Simulation summary

crystal, theory, remark, "interlayer mass-transport rate per path, hopping mechanism, downward, at 25 °C [s⁻¹]", "interlayer mass-transport rate per path, hopping mechanism, downward, at 100 °C [s⁻¹]", "interlayer mass-transport rate per path, hopping mechanism, downward, at 250 °C [s⁻¹]", "interlayer mass-transport rate per path, hopping mechanism, downward, at 400 °C [s⁻¹]"
a single Mo adatom at an A step (with a square microfacet) of Cu(111), transition-state theory on RPBE with r²SCAN+rVV10's prefactor, "the same calculation in r2SCAN+rVV10 missed its lab check on barriers; the adatom is metastable, as it's lower once it enters or rearranges the surface", 170, 17000, 3.2e+06, 5.7e+07
"Rh/Rh(111), single adatom at an A-type step with alternating Rh and Ta edge atoms", transition-state theory on PBEsol, the same calculation in r2SCAN+rVV10 missed its lab check on barriers; the added element's arrangement is assumed, 17, 2900, 1.1e+06, 2.8e+07